Computed values

CrAgLiO4 (No. 82) by PBEsol+U → calculated smallest direct gap 1.711 eV